DFT results

rhombohedral Ce6ScO12 (R-3)
functional: DFT-r2SCAN
remark: the magnetic order is undecided
magnetic moment per atom: 0.16 μB per atom

rhombohedral Ca2AsI (R-3m)
functional: DFT-HSE06
theoretical minimum vertical gap between the valence and conduction bands: 2.64 eV
density: 3.74 g cm⁻³
decomposition energy ΔE_d (compound minus competing phases): -37 meV per atom

tetragonal CdSc8S4 (I4/m)
functional: isotropic Eliashberg theory in PBEsol
T_c (isotropic Migdal–Eliashberg): 0.2 K

monoclinic BiInS (C2/m)
functional: vdW-DF-cx
cell volume per atom: 28.4 Å³ per atom